First-principles data

## C3 O9 Y2 (space group #199), Y$_{\mathrm{i}}$
HSE06 hybrid DFT results
remark: further charges may be stable
E(+3/+1) - E$_{VBM}$: 4.50 eV
E$_{CBM}$ - E(+3/+1): 3.23 eV
E(+1/-1) - E$_{VBM}$: 5.75 eV
E$_{CBM}$ - E(+1/-1): 1.98 eV
E(-1/-3) - E$_{VBM}$: 6.70 eV
E$_{CBM}$ - E(-1/-3): 1.03 eV